DFT results

According to r²SCAN on HSE06 geometries, an indium-for-gallium substitution adjacent to a gallium vacancy in GaN (charge 0, spin 3/2, about Cs symmetry, nucleus: Ga with 4 N at 1.92 to 1.95 Å, 5.2 Å from the atom with the most spin, mean of 2 alike) has a quadrupole coupling eQVzz/h of ⁶⁹Ga of 10.3 MHz and a net spin on the atom (in its Voronoi cell) of -0.007 electrons.
At the r²SCAN on HSE06 geometries level, a chlorine-for-oxygen substitution adjacent to a lithium-for-gallium substitution in beta-Ga2O3 (charge +1, spin 1, on the Ga site with 4 O at a mean 1.84 Å and the O site with 3 Ga at a mean 1.91 Å, about Cs symmetry, nucleus: Ga with 4 O at 1.82 to 1.89 Å, 1.89 Å from the atom with the most spin, mean of 2 alike) (remark: the sign means little, as η is near 1) shows a quadrupole coupling eQVzz/h of ⁶⁹Ga of -22.7 MHz.